Compound & System & Method & Remark & Result \\
\hline
clean AlN(10$\bar{1}$0) slab & surface Al atom (bonded to 3 N, and to C of the adsorbate; 0.1 Å below the adsorbate-free surface's top heavy atom) beside reacted SiMe3Cl (split into C3H9Si (on Al and N) and Cl (on Al)), at a coverage of 1.08/nm² & r2SCAN+rVV10 & other products may be lower & length of the shortest aluminum–nitrogen bond 1.75 Å; largest bonded Al–N distance 1.86 Å; aluminum–carbon bond distance to the adsorbate 2.26 Å \\
bare β-Si3N4(0001) & Al atom (bonded to 3 N of the surface) of reacted AlMe2Cl (split into Al (on N), 2 × CH3 (on Si) and Cl (on Si)), coverage 0.67 per nm² & r2SCAN+rVV10 & the surface is metastable, as it has a lower form; other products may be lower & minimum Al–N bond distance to the substrate 1.87 Å; longest adsorbate–surface Al–N bond 1.88 Å; vertical position with respect to the top non-H surface atom prior to adsorption -0.3 Å \\